Calculated properties

| formula | symmetry | method | remark | result |
|---|---|---|---|---|
| AlWO₃(OH)₃ | P6₃, hexagonal | HSE06 | - | calculated band gap 5.3 eV |
| Fe₂CoNiSb₈ | P-1, triclinic | r2SCAN | - | net magnetic moment 0.0 μB per atom |
| Zr₂TaSi(210) slab | P4₂/n, tetragonal | r2SCAN | - | surface energy 2.0 J/m² |
| CaSnSeS | R3m, rhombohedral | r2SCAN+rVV10 | - | formation energy -1.4 eV per atom |
| Cr₃B₅ | P-62m, hexagonal | r2SCAN | - | formation energy -0.3 eV per atom |
| TiTa2W5Hg | P4/nmm | r2SCAN | - | density 16.67 g/cm³; energy above competing phases 10 meV/atom; cohesive energy 6.87 eV/atom; states at Fermi level 0.36 per eV per atom |
| K₃LiMo₆Se₈ | P-1, triclinic | r2SCANh | - | net magnetic moment 0.0 μB per atom |
| V₇S₈(10-12) slab | P3₁21, trigonal | r2SCAN | on the V side of (10−12), next to V | barrier to splitting adsorbed N2 in r2SCAN 2.35 eV; barrier to splitting gaseous N2 in r2SCAN 1.16 eV; energy of N2's fragments side by side in r2SCAN -0.05 eV; transition-state energy for splitting N2 in r2SCAN 1.160 eV |